Computed values

DFT-PBE predicts that ordered Ca0.5Sr0.5SnO3 (space group P4/mmm, #123) (remark: doubtful) has a reciprocal of the direction-averaged inverse hole effective mass of 1.026 m0.

DFT (LDA) gives Li2Be2GeS (space group P4mm, #99) a reciprocal of the direction-averaged inverse hole effective mass of 0.529 m0.

DFT-PBE gives SrGeO3 (space group R32) (remark: doubtful) a reciprocal of the direction-averaged inverse hole effective mass of 2.345 m0.

DFT (r2SCAN) gives ordered Mg0.25Zn0.75O (space group P3m1, #156) a reciprocal of the direction-averaged inverse hole effective mass of 0.770 m0.

PBEsol+U predicts that ordered Cd0.75Mg0.25S0.5Se0.5 (space group P3m1, #156) has a reciprocal of the direction-averaged inverse hole effective mass of 0.351 m0.

DFT-PBEsol gives Ruddlesden-Popper Sr2ZrO4 (ε_biax = -1.5% in the (001) plane) a reciprocal of the direction-averaged inverse hole effective mass of 1.450 m0, an E_strain of 6.177 meV/atom and an avg. in-plane stress (+ = tension) of -4.321 GPa.

DFT (LDA) predicts that BaHI (space group P4/nmm, #129) (+3.38% [100]/[001] shear strain) has a reciprocal of the direction-averaged inverse hole effective mass of 0.645 m0, an E_strain of 1.948 meV/atom and a σ_shear of 0.707 GPa.

DFT (LDA) predicts that RbFeCl4 (space group P4/mmm, #123) (remark: doubtful: the gap is so narrow that the bands may be inverted) has a reciprocal of the direction-averaged inverse hole effective mass of 0.607 m0.

SCAN gives HgAl2S4 (space group I-4) (on the lattice of HgGa2S4) (remark: doubtful) a reciprocal of the direction-averaged inverse hole effective mass of 1.596 m0.

DFT-PBEsol gives Pb2ZrSnO6 (space group P4mm, #99) a reciprocal of the direction-averaged inverse hole effective mass of 0.667 m0.

DFT (LDA) predicts that LaScO3 (space group P3m1, #156) has a reciprocal of the direction-averaged inverse hole effective mass of 2.047 m0.

rev-vdW-DF2 predicts that BN (space group Fmm2, #42) has a reciprocal of the direction-averaged inverse hole effective mass of 0.925 m0.

vdW-DF2 predicts that ScAl3N4 (space group Cm) (+2% biaxial strain in the (100) plane) has a reciprocal of the direction-averaged inverse hole effective mass of 2.362 m0.

GLLB-SC gives ordered YTa0.5Nb0.5O4 (space group P2, #3) (4 GPa) a reciprocal of the direction-averaged inverse hole effective mass of 2.037 m0.

DFT-PBE predicts that PbCaHfSnO6 (space group F-43m, #216) (remark: doubtful) has a reciprocal of the direction-averaged inverse hole effective mass of 1.451 m0.

DFT-PBE gives KAgAlF5 (space group Pmmm, #47) (+2.25% [001]/[100] shear strain) (remark: doubtful) a reciprocal of the direction-averaged inverse hole effective mass of 4.934 m0.

DFT (r2SCAN) predicts that Li3NbS4 (space group P-43m, #215) (ε_biax = +2.25% in the (001) plane) (remark: doubtful) has a reciprocal of the direction-averaged inverse hole effective mass of 2.139 m0.

DFT-PBEsol predicts that In2AlP2Sb (space group Imm2, #44) (remark: doubtful: the gap is so narrow that the bands may be inverted) has a reciprocal of the direction-averaged inverse hole effective mass of 0.097 m0.

DFT (LDA) predicts that Zn2GeTe3 (space group P3m1, #156) has a reciprocal of the direction-averaged inverse hole effective mass of 0.359 m0, an elastic tensor component C11 of 38.21 GPa, an elastic tensor component C12 of 63.21 GPa, an elastic tensor component C13 of 31.39 GPa and an elastic tensor component C33 of 71.71 GPa.

DFT-PBEsol predicts that ordered In0.5Ga0.25Al0.25P (space group I-4, #82) (ε_biax = +1% in the (100) plane) has a reciprocal of the direction-averaged inverse hole effective mass of 0.223 m0, an E_strain of 1.469 meV/atom and an avg. in-plane stress (+ = tension) of 1.060 GPa.

DFT-PBEsol gives CaPbSn2O6 (space group P4mm, #99) (remark: doubtful) a reciprocal of the direction-averaged inverse hole effective mass of 1.496 m0.

optB88-vdW gives θ-Al2O3 (space group C2/m, #12) (7.5 GPa) a reciprocal of the direction-averaged inverse hole effective mass of 3.528 m0.

DFT (r2SCAN) gives GaAlBN3 (space group Cm, #8) (remark: doubtful) a reciprocal of the direction-averaged inverse hole effective mass of 0.916 m0.

DFT-PBEsol gives m-ZrO2 (+3% equibiaxial strain in (001), other strain components zero) (remark: doubtful) a reciprocal of the direction-averaged inverse hole effective mass of 2.424 m0.

DFT-PBEsol gives LaFeAl2O6 (space group I-42m, #121) (remark: not the ground state) a reciprocal of the direction-averaged inverse hole effective mass of 0.901 m0 and a maximum site-projected spin moment of 3.895 μ_B.

DFT (LDA) gives Hg2ZnTe3 (space group C2) (remark: doubtful) a reciprocal of the direction-averaged inverse hole effective mass of 0.495 m0.

DFT-PBE predicts that SiGeN2O (space group Cc, #9) (remark: doubtful) has a reciprocal of the direction-averaged inverse hole effective mass of 5.601 m0.

DFT-PBE predicts that ordered Na0.4Li0.6F (space group I4/mmm, #139) (ε_biax = +1.5% in the (001) plane) has a reciprocal of the direction-averaged inverse hole effective mass of 3.706 m0, an E_strain of 1.465 meV/atom and an avg. in-plane stress (+ = tension) of 1.432 GPa.

DFT-PBEsol gives a 2D sheet of GeSb2Se2Te2 (biaxially strained in plane by -0.75%) a reciprocal of the direction-averaged inverse hole effective mass of 0.360 m0, an E_strain of 0.884 meV/atom and an average in-plane stress σ2D (+ tensile, − compressive) of -0.899 N/m.

DFT (LDA) gives ordered MoSe0.5Te1.5 (space group P3m1, #156) (ε_biax = +1.5% in the (0001) plane) a reciprocal of the direction-averaged inverse hole effective mass of 1.352 m0, an E_strain of 5.401 meV/atom and an avg. in-plane stress (+ = tension) of 2.595 GPa.

DFT (LDA) gives In6AlP7 (space group I-4m2, #119) (ε_biax = +1.5% in the (001) plane) a reciprocal of the direction-averaged inverse hole effective mass of 0.163 m0, an E_strain of 3.134 meV/atom and an avg. in-plane stress (+ = tension) of 1.391 GPa.

DFT-PBEsol gives CdPb5S6 (space group Cmm2, #35) (remark: doubtful: the gap is so narrow that the bands may be inverted) a reciprocal of the direction-averaged inverse hole effective mass of 0.260 m0.